DFT results

1. tetragonal Pb4 Se5 Sn1(100) surface [I4/mmm], d_slab = 6.4 Å: DFT-PBEsol work function 4.1 eV
2. rhombohedral Ga1 In1 S3 [R3c]: SevenNet-l3i5+D3(BJ) (machine-learned potential) (remark: without LO-TO splitting) highest zone-center phonon 342 cm-1
3. SnGe2Si9 [P31m]: GFN1-xTB (tight binding) shear modulus (Hill average) 40.41 GPa, Young's modulus (Hill average) 104.2 GPa, highest zone-centre vibration of the computed cell 453.9 cm⁻¹, energy of mixing from SnSi3 and GeSi3 in the P3m1 structure -57.91 meV/atom, Poisson's ratio (Hill average) 0.289, Vickers hardness (empirical estimate) 6.103 GPa
4. tetragonal Al2 Cu1 Ir1 [P4/mmm], Zn atom occupying an Al lattice site, 25% Zn-doped: SCAN density of states within about 0.4 eV of the Fermi level 0.249 states/eV per atom